Simulation summary

gaseous Sn(O)Me, name: methyloxotin / B2GP-PLYP-D3(BJ)//ωB97X-D3(BJ) (remark: not checked against measurements) / IP_vert 8.85 eV / adiabatic IP (cation undergoes rearrangement) 5.11 eV / E(neutral) − E(anion) with both at the neutral equilibrium geometry 2.42 eV / adiabatic electron affinity 2.49 eV / vertical electron detachment energy of the anion 2.57 eV